r²SCAN+rVV10 gives the (11-20) surface of IrRh2CoAl4 (R-3m) (8.3 Å film) a calculated band-gap energy of 0.00 eV.

HSE06 predicts that the (11-20) surface of SrLa2P (R3m) (4.1 Å film) has a calculated band-gap energy of 0.00 eV.

HSE06 gives the (001) surface of Pt2Pd5 (C2/m) (18.2 Å film) a calculated band-gap energy of 0.00 eV.

optB88-vdW predicts that a (100) slab of titanium copper hydride (Ti2CuH2) (#139) (7.8 Å thick layer) has a calculated band-gap energy of 0.00 eV.